Calculated properties

We ran r2SCAN on a Zn atom (bonded to 4 O; 4.00 Å from the defect) at an O vacancy holding one H (charge -1; as H on metal; the missing O was bonded to 1 In, 1 Ga and 2 Zn; nearest metals Ga at 1.9 Å, Zn at 2.4 Å, Zn at 2.5 Å, In at 2.9 Å and Ga at 3.4 Å) in a-InGaZnO4 (cooling rate 270 K/ps) (remark: such values missed their lab check; a learned potential made the glass; it may ionize in a larger cell; metals trap two of the electrons, and in HSE06 such forms are almost never as stable as charge +1) and found that its ⁶⁷Zn NQCC (C_Q) is -27.6 MHz and its quadrupolar asymmetry is 0.41.